DFT results

WRu3 intermetallic (P63/mmc) by r2SCAN+SOC → density of states N(E) averaged over approximately EF ± 0.2 eV 1.036 states/eV per atom
YPd2Al intermetallic (P63/mmc), applied [11-20]–[1-100] shear of +3.38% by r²SCAN → density of states N(E) averaged over approximately EF ± 0.2 eV 0.545 states/eV per atom, elastic strain energy 2.205 meV per atom, shearing stress 1.153 GPa